Crystal; Symmetry; Functional; Computed blueshift of the absorption onset from the bandgap [eV]; Photon energy at which the direct absorption coefficient reaches 10 μm⁻¹ [eV]; Direct absorption coefficient at 589 nm [per μm]; Ideal solar cell efficiency for a 0.5 μm thick absorber with direct absorption only [%]
NpScRb2Te4; No. 10; r2SCAN+rVV10 shifted to the HSE06 gap; 0.02; 2.08; 12; 27.4
Sr3P2; No. 122; r2SCAN+rVV10 shifted to the HSE06 gap; 0.07; 2.53; 5.0; 18.4
ZnSr2AsP; No. 11; r2SCAN+rVV10 shifted to the HSE06 gap; 0.24; 2.09; 11; 27.1
MnCuCs2S4; No. 70; r2SCAN+rVV10 shifted to the HSE06 gap; 0.19; 1.09; 10; 23.4